{"formula": "Ca2Zn2S3Se", "sg": "Pm, #6", "xc": "AM05", "E_f [eV per atom]": -1.25}